Calculated properties

Ni3AuCu2Sn2 (Pm) ((001) biaxial strain, ε = -2.4%) was studied in PET-OMat-S (machine-learned potential), where its V/N equals 14.4 Å^3/atom.

C5Si7 (P3m1) was studied in GFN1-xTB (tight binding), where its V/N equals 12.9 Å^3/atom.